DFT results

Task: estimate the RPBE result for Pt/Ru(0001), 300 °C, 10000 Pa.
Answer: E_exch with layer 2 (minimum) 0.93 eV, activation energy for O + H 0.73 eV and E_act for OH + H 0.31 eV

Task: estimate the GGA-PBE result for dilithium peroxide in Fm-3m.
Answer: enthalpy of formation -1.0 eV/atom
Measurements on Li2O2 (P63/mmc) find a formation enthalpy of -634.3 kJ/mol, or -1.644 eV/atom (298.15 K).

Q: What does r2SCAN meta-GGA give for LiAl3Ti2O9 in C2/m?
A: The enthalpy of formation is -3.2 eV/atom.

Q: What does BEEF-vdW give for Zr5Ga4 in P6_3/mcm (compare: mixture)?
A: The E_f (BEEF-vdW) is -0.536 eV/atom, the formation energy uncertainty from the BEEF-vdW ensemble is 0.085 eV/atom, the uncertainty in the energy above the competing-phase mixture is 23 meV per atom and the share of ensemble functionals that energetically favor it over the mixture of competing phases is 19 %.

Task: estimate the HSE (33% exact exchange) with charged-cell correction result for GaAs:Be (N_Be = 10^19.4 cm⁻³, T_growth = 950 °C, anion share = 0.5).
Answer: thermal ionisation energy of the acceptor 0.0205 eV

Task: estimate the DFT code (PBEsol) result for Si: the Si(001) surface with 1 C, 2 Cl and 1 Si added, structure 782f68.
Answer: ΔE vs. initial structure -2.09 eV

Task: estimate the VASP (PBEsol with hybrid band edges) result for 10^17.9 cm⁻³ Ga-doped germanium grown at a temperature of 750 °C.
Answer: log₁₀ of the hole density in cm⁻³ 17.90 and solute supersaturation Δμ -1.07 eV

Q: What does r2SCAN meta-GGA give for Mg4Cu3Sb4 in P-43m?
A: The total magnetic moment per atom is 0.0 μB per atom.

Q: What does our DFT code (r2SCAN) give for SnSe:Na (N_Na = 10^19.6 cm⁻³, T_growth = 700 °C, anion share = 1)?
A: The log₁₀ of the hole density in cm⁻³ is 20.41, the thermal ionisation energy of the acceptor is 0.00104 eV, the log10(compensating charge concentration [cm^-3]) is 15.81 and the solute supersaturation Δμ is -0.308 eV.

Task: estimate the HSE06 hybrid DFT result for Re2TeSe3 in P-1.
Answer: calculated energy gap 1.4 eV

Q: What does r2SCAN+rVV10 give for tungsten(VI) sulfide in P2_1/m?
A: The total magnetic moment per atom is 0.0 μB per atom.

Task: estimate the r2SCAN+rVV10 result for LaTh2Ni2 in Cmmm.
Answer: total magnetic moment per atom 0.0 μB per atom

Q: What does PET-OMat, by classical dynamics give for LaBiUO6 in P3m1 (element: O, temperature: 1200, vacancies: 2)?
A: The base-10 logarithm of the oxygen tracer diffusivity D* (or its upper bound) at 1200 K and 2% vacancies on the O sublattice, by MD using a universal MLIP is -5.63 cm²/s and the log σ_ion (or upper bound) for O from uMLIP MD at T = 1200 K and 2% O-site vacancy concentration is 0.26 S/cm.

Task: estimate the GW (G0W0 from r2SCAN) result for dipotassium tetrafluorozincate in I4/mmm.
Answer: calculated energy gap 8.8 eV

Task: estimate the r2SCAN+rVV10 result for rock-salt yttrium monobismuthide.
Answer: enthalpy of formation -1.1 eV/atom
In the lab, YBi (Fm-3m) shows a formation enthalpy of -44 kcal/mol (NaCl type).

Task: estimate the r2SCAN meta-GGA result for CaLa in P4/mmm.
Answer: atomic volume 40 Å³ per atom